{"formula": "Ti2AlC MAX phase", "case": "ε_biax = +4.5% in the (10-10) plane, all other strains zero", "xc": "SevenNet-l3i5 (machine-learned potential)", "total energy per atom referenced to zero strain [meV/atom]": 50.84, "mean biaxial stress (tension positive) [GPa]": 11.69}
{"formula": "tetragonal TaNi4Al5", "sg": "P4/mmm, No. 123", "case": "+1% equibiaxial strain in (001)", "xc": "MACE-MPA-0 (machine-learned potential)", "total energy per atom referenced to zero strain [meV/atom]": 1.540, "mean biaxial stress (tension positive) [GPa]": 1.927}